compound  space group  theory  400–700 nm absorption cross section per volume of a sphere in water in the small-particle limit [μm²/μm³]  700–1350 nm absorption cross section per volume of a sphere in water in the small-particle limit [μm²/μm³]
BaSrSnGe  Amm2  r2SCAN  10  5.0